Simulation summary

We ran HSE06 with independent particles on ferric orthophosphate [Cmcm] (wavelength: 209) and found that its HSE06 absorption coefficient at 209 nm is 30.40 per μm, its electronic contribution to the relative permittivity from HSE06 bands at the independent-particle level is 3.45 and its Abbe number from the HSE06 band structure is 18.0.